DFT results

crystal & theory & remark & standard deviation over sites of the Fermi level, counted upwards from the conduction band minimum, at which the ion takes two electrons and parts into a neutral O vacancy and a distant ion (charge +1) [eV] \\
\hline
F_O in amorphous In-Ga oxide (In:Ga = 1:2) & HSE06 (relaxed in HSE06) & a learned potential made the glass; not checked against measurements & 0.26 \\